HfZr3O8 (P-4m2), -1.5% biaxial strain in the (001) plane
functional: PBEsol
mean electron effective mass: 0.85 electron masses

hexagonal diamond Si (No. 194), +0.8% strain applied along the [0001] axis
functional: LDA
mean electron effective mass: 0.27 electron masses
observed: unstrained Si (phase not stated): electron mass 0.19 m_e (light electrons (smaller of two masses))

In$_3$LiAs$_2$Se$_2$ (No. 115)
functional: PBEsol
mean electron effective mass: 0.04 electron masses

phosgenite-type Pb$_2$CO$_3$Br$_2$, under an applied pressure of 5 GPa
functional: WC
mean electron effective mass: 0.52 electron masses

TiBaO$_3$ (No. 87)
functional: r²SCAN
remark: doubtful
mean electron effective mass: 3.79 electron masses
observed: TiBaO3 (P4mm): electron mass 6.5 m_e

ordered W$_{0.5}$Mo$_{0.5}$S$_{0.5}$Se$_{1.5}$ (No. 31), (010) in-plane biaxial strain of +1%, no out-of-plane cell relaxation
functional: GFN1-xTB (tight binding)
mean electron effective mass: 0.79 electron masses

ZnSiO$_3$ (No. 72), +1% strain applied along the [010] axis
functional: PBEsol
mean electron effective mass: 0.46 electron masses

SnTi$_2$Pb$_3$O$_9$ (No. 6), -1.6% strain applied along the [010] axis
functional: PBE
remark: doubtful
mean electron effective mass: 0.78 electron masses

HfZnO$_3$ (No. 8)
functional: RPBE
mean electron effective mass: 0.39 electron masses

TiHf$_2$S$_6$ (No. 12), (001) biaxial strain, ε = -1%
functional: PBE+D3(BJ)
remark: doubtful: the gap is so narrow that the bands may be inverted
mean electron effective mass: 0.55 electron masses

ordered SrHf$_{0.5}$Ti$_{0.5}$O$_3$ (No. 38)
functional: r²SCAN
remark: doubtful
mean electron effective mass: 2.82 electron masses

CoKO$_2$ (No. 82)
functional: PBEsol+U
mean electron effective mass: 1.83 electron masses

ordered Sn$_{0.25}$Ge$_{0.5}$Si$_{0.25}$O$_2$ (No. 44), under an applied pressure of 4 GPa
functional: mBJ
mean electron effective mass: 0.33 electron masses

ordered Ba$_{0.5}$Sr$_{0.5}$TiO$_3$ (No. 38)
functional: PBEsol
mean electron effective mass: 0.63 electron masses

SnZrPb$_2$O$_6$ (No. 25), under uniaxial strain of +1.5% in the [100] direction, other dimensions fixed
functional: mBJ
mean electron effective mass: 0.39 electron masses

ordered BaZr$_{0.5}$Ti$_{0.5}$O$_3$ (No. 123)
functional: PBE
mean electron effective mass: 0.65 electron masses